Computed values

Task: estimate the PBEsol+U result for Sn₃AgCa (space group I4mm).
Answer: atomic volume 26.8 A^3/atom

Task: estimate the DFT-r2SCAN result for Pb₄SSe₂Te (space group P2/m) (biaxially strained by +1.6% in the (001) plane, cell otherwise fixed).
Answer: nearest-neighbor distance averaged over all atoms 3.110 angstrom, min. S–1NN distance 3.088 angstrom and first-shell S bond distance (max.) 3.114 angstrom

Q: What does DFT-HSE06 give for SnCu₂Te₃ (space group Imm2) (+3% (010) biaxial strain)?
A: The atomic volume is 30.2 A^3/atom.

Task: estimate the DFT-r2SCAN result for Cu₃AsSe₃S (space group R3m).
Answer: cell parameter a 7.777 angstrom, c lattice constant 9.439 angstrom, mass density 5.386 g cm⁻³, nearest-neighbor distance averaged over all atoms 2.317 angstrom, min. Cu–1NN distance 2.252 angstrom and first-shell Cu bond distance (max.) 2.392 angstrom